First-principles data

## Mg4ZrSnO8 in P2/m
SOGGA results
shear modulus (Hill average): 81.69 GPa
Young's modulus (Hill average): 205.6 GPa
highest zone-centre vibration of the computed cell: 702.1 cm⁻¹
energy of mixing from Mg2ZrO4 and Mg2SnO4 in the Pbam structure: 0.251 meV/atom
Poisson's ratio (Hill average): 0.258
longitudinal speed of sound in a polycrystal: 7.384 km/s

## VAl in P2_1/m
PET-OMAD-S (machine-learned potential) results
shear modulus (Hill average): 79.20 GPa
Young's modulus (Hill average): 200.3 GPa
Poisson's ratio (Hill average): 0.265
longitudinal speed of sound in a polycrystal: 7.280 km/s
transverse speed of sound in a polycrystal: 4.120 km/s
elastic Debye temperature: 567.8 K